hafnium tantalum titanium selenide (HfTaTi2Se8) (No. 12), 2D sheet, 1-layer slab; LDA; density of states within about 0.2 eV of the Fermi energy: 0.449 states/eV per atom
Hf6CoPd2 intermetallic (No. 38), (010) facet, 20.6 Å thick film; GGA-PBEsol; density of states within about 0.2 eV of the Fermi energy: 0.955 states/eV per atom
Au6Ag5In intermetallic, (001)-oriented film, ~12 Å thick ({110} of the parent tetragonal lattice), outermost Au replaced by Hg; WC (remark: doubtful); density of states within about 0.2 eV of the Fermi energy: 0.276 states/eV per atom
Fe3CoPt4 intermetallic (No. 123), (110) facet, 9.5 Å thick film; HSE (remark: doubtful: the cells may be in different spin or electronic states, so their differences needn't come from the stated change); density of states within about 0.2 eV of the Fermi energy: 0.320 states/eV per atom; spin polarization near the Fermi level: -39.93 %; max. atomic spin moment m_s: 3.654 μB
Ta2W3S8Se2 (Cm), sheet, 2 layers; r²SCAN; density of states within about 0.2 eV of the Fermi energy: 0.241 states/eV per atom
Mg3La3IrPd2 (P-62m), (10-10) surface, 13.0 Å film; vdW-DF-C09; density of states within about 0.2 eV of the Fermi energy: 0.754 states/eV per atom
SrMgAg (Pnma), (100) surface, 7.7 Å film; r²SCAN (remark: doubtful); density of states within about 0.2 eV of the Fermi energy: 0.604 states/eV per atom
Y8Ag2Ga intermetallic, (100)-oriented film, thickness: approx. 8 Å, indexing: ordered cell, substitution: Cd for outermost Ag; GGA-PBEsol; density of states within about 0.2 eV of the Fermi energy: 1.325 states/eV per atom